1. Ba2PdInO6 (space group Fm-3m, cubic): r2SCAN meta-GGA average atomic basin volume of barium from Bader analysis 21.7 Å³, average atomic basin volume of palladium from Bader analysis 10.2 Å³, average atomic basin volume of indium from Bader analysis 10.7 Å³, average atomic basin volume of oxygen from Bader analysis 12.5 Å³
2. LiCoF4 (space group P2_1/c, monoclinic): r2SCAN+U magnetization M 0.00 μB per atom
3. SrRh2Si2 (space group Fddd, orthorhombic): r2SCAN meta-GGA V/N 19.2 Å^3/atom
4. Sc5Co2Au (space group I4/mcm, tetragonal): r2SCAN meta-GGA (remark: metallic, and in good metals electrons carry most of the heat) B/G 6.09, longitudinal wave velocity 4.17 km s⁻¹, shear-wave speed cs 1.53 km s⁻¹, Debye velocity 1.74 km s⁻¹, Debye temperature (ΘD) 194 K, lower limit of lattice thermal conductivity 0.57 W/(m·K)